Computed values

- CoFe2Nb3C (No. 227): r²SCAN net spin moment 1.0 μB/atom
- Fr2HgO2 (P42/mnm): r²SCAN net spin moment 0.0 μB/atom